We ran r²SCAN+rVV10 on monoclinic CoTeCl (No. 11) and found that its polycrystalline shear modulus in the Voigt-Reuss-Hill approximation is 20.04 GPa, its polycrystalline Young's modulus (Hill) is 50.52 GPa and its polycrystalline Poisson's ratio ν (Hill average) is 0.260.